Calculated properties

- orthorhombic TiSi2 (Cmcm), scandium substitutional on silicon (ScSi), the lowest of the inequivalent sites: RPBE on r²SCAN geometries (remark: not checked against measurements) solution energy (against bulk Sc and bulk Si) 0.66 eV
- GaP (F-43m) with Be on 3.12% of the Ga sites (7.7×10²⁰ cm⁻³), periodic array of neutral dopants, at the undoped r2SCAN lattice, no spin-orbit coupling: HSE06 on r²SCAN geometries (remark: this method missed its lab check) optical effective mass (undoped host with as many holes in rigid bands) 0.451 m_e, unscreened plasma energy (undoped host with as many holes in rigid bands) 1.54 eV
- cubic Ga3AlP4 (P-43m), erbium substitutional on aluminum (ErAl), an ordered alloy: DD-RSH-CAM only stable charge 0.00 e
- dried non-crystalline SiO2 with strained, surface-exposed Si and free OH at an areal density of 1.4 nm⁻², C atom (in C6H16NSi; bonded to H, N and 2 C; one of 2 alike) of reacted SiH3(NiPr2) (split into C6H16NSi (on O) and H (on Si)), coverage 0.69 per nm²: PBEsol ΔSCF on r²SCAN+rVV10 geometries (remark: not checked against measurements; one small patch, and a learned potential made the glass; the surface is metastable, as it has a lower form; other products may be lower) core-level C 1s binding-energy shift (relative to C bonded to H, N and 2 C in gaseous SiH3(NiPr2)) -0.19 eV
- β-Si3N4, boron substitutional on silicon (BSi), neutral, 1 unpaired electron, 1e20 defects/cm³, averaged over directions: HSE06 (partly with r²SCAN force constants) + T-matrix and Boltzmann transport (remark: the same calculation in r2SCAN missed its lab check; leaves out scattering by the defect's spin or reorientation; this method makes the pure crystal's conductivity far too high) lattice thermal conductivity at 300 K (free paths limited by boundaries to 20 nm) 20.6 W/(m K), lattice thermal conductivity at 300 K (free paths limited by boundaries to 100 nm) 47.6 W/(m K), lattice thermal conductivity at 300 K (free paths limited by boundaries to 1000 nm) 98.5 W/(m K)
- H-terminated InN(000-1), reaction GaCl3(g) + H* → GaCl2* + HCl(g) (exchange with a surface group; the molecule's Cl atom bonds to the surface group's H atom, and the rest of the molecule stays on the surface) at a surface N atom, H on three top atoms in four, 1.30 nm² cell: transition-state theory on r²SCAN+rVV10 (remark: not checked against measurements; the products lie above the transition state; the saddle may be that of another motion) log10 of the rate constant of crossing the barrier in s⁻¹ (from the adsorbed state, 400 °C) -7.3, log10 of the rate constant of crossing the barrier in s⁻¹ (from the adsorbed state, 550 °C) -3.3, log10 of the rate constant of crossing the barrier in s⁻¹ (from the adsorbed state, 700 °C) -0.6
- clean (110) surface of molybdenum, F atom (bonded to Ta, and to 2 Mo of the surface) of intact adsorbed TaF5, coverage 0.89 per nm²: r²SCAN ΔSCF on r²SCAN+rVV10 geometries (remark: its lab check passed, but had no case like this; partly dissociated, with a bond stretched by over 18%) core-level F 1s binding energy (from the Fermi level, calibrated to one measured line) 684.45 eV
- gaseous MnCp(CO)(PF3)⁻, anion of: carbonyl(cyclopentadienyl)(trifluorophosphine)manganese: ωB97M-V//ωB97X-D3(BJ) ground-state spin multiplicity 2